Simulation summary

Compound & Symmetry & System & Method & Density of states within about 0.4 eV of the Fermi level [states/eV per atom] \\
\hline
Mo$_{2}$Re$_{2}$S$_{5}$Te$_{3}$ & No. 6 & neutral Te monovacancy (site 3 of 3), 48-atom host supercell & optB88-vdW & 0.401 \\